Q: What does TASK give for carbon interstitial near the interface of nitrided SiO2 on polar 4H-SiC surfaces (0.6 Å into the amorphous SiO2 from interface 2, the C face, (000-1), of 4H-SiC against nitrided SiO2, bonded to 1 N + 1 O + 1 Si at charge +2, bonded to 1 N + 1 O + 2 Si at charge -2) (remark: one site in one model; includes a wider rearrangement of the stack; the same calculation in HSE06 missed its lab check)?
A: The U_eff (q = -1) is 0.59 eV.